First-principles data

- orthorhombic Mn2Co2GeSi (space group Pmc2_1, #26): DFT-r2SCAN mean atoms-in-molecules (AIM) charge on Mn 0.74 e, mean atoms-in-molecules (AIM) charge on Co -0.55 e, mean atoms-in-molecules (AIM) charge on Ge -0.42 e, mean atoms-in-molecules (AIM) charge on Si 0.04 e
- tetragonal Cs2MgH4 (space group I4/mmm, #139): DFT-HSE06 calculated smallest valence-to-conduction band separation at the same k-point 4.24 eV, calculated band-gap energy (incl. SOC) 3.99 eV
- cubic Ba2AgAs (space group Fm-3m, #225): r²SCAN+rVV10 electron DOS effective mass 0.83 m_0, effective density of states at the conduction band edge at 300 K 1.9e+19 cm^-3, energy difference between the first and second conduction bands 0.66 eV, effective mass of holes 0.30 m_0, mh* (DOS) 1.4 m_0, VB effective density of states at 300 K 4.2e+19 cm^-3
- rhombohedral K3Sc3TiS8 (space group R-3m, #166): DFT-r2SCAN occupation n_3p per K atom 6.0, potassium 3p band centre (filled states only, valence band top at zero) -13.38 eV, occupation n_3d per Sc atom 1.6, occupation n_3d per Ti atom 2.5, occupation n_3p per S atom 4.9, sulfur 3p band centre (filled states only, valence band top at zero) -2.07 eV
- CaMgGa3 (space group Cmcm): DFT-r2SCAN electric field gradient Vzz at Ca -0.28 ×10²¹ V/m², η of the EFG at Ca 0.88, modulus of the calcium nuclear quadrupole coupling e²Qq/h 0.274 MHz, highest zero-field quadrupole resonance frequency of the Ca nuclei 0.054 MHz, electric field gradient Vzz at Mg -1.39 ×10²¹ V/m², η of the EFG at Mg 0.36
- tetragonal Mg5NiPd2In2 (space group P4/mbm, #127): DFT-r2SCAN ρ × λ (worst axis) 15.6 ×10⁻¹⁶ Ω m²
- monoclinic La8CuIn2 (space group C2/m, #12): DFT-r2SCAN La–Cu nearest-neighbor distance 2.96 Å, nearest-neighbour spacing d(La–La) 3.12 Å, La–In nearest-neighbor distance 3.35 Å
- tetragonal Ca2MgPd3Sn4 (space group P-4m2, #115): DFT-r2SCAN DOS(EF) (with SOC) 0.45 per eV per atom